- diamond cubic Si (Fd-3m), N on Si's site next to interstitial F, charge 0, C1 but nearly Cs symmetry, local vibrational mode: the 2nd highest of 3: RPBE at r2SCAN's lattice ω_harm (64-site cell, 1 k-point) 659 cm-1
- α-cristobalite SiO2(101) with 4.9 NH2 per nm², band of the symmetric N-H stretch of weakly hydrogen-bonded NH2 bonded to Si (the higher in wavenumber of 2 such; 3 modes per cell) at the reacting site before the step N-H* + HfCl4 → N-HfCl3* + HCl, 1.6 nm² cell: r2SCAN+rVV10 (remark: such values missed their lab check in r2SCAN+rVV10; one of several forms of this termination) intensity-weighted average harmonic wavenumber 3460 cm-1, harmonic band position after H → D exchange 2508 cm-1